First-principles data

Formula	Space group	Functional	Remark	Maximum zone-center phonon frequency (no LO-TO splitting) [cm⁻¹]
Zn2Pb2SeS3	Pm	DFT-PBEsol	without LO-TO splitting	334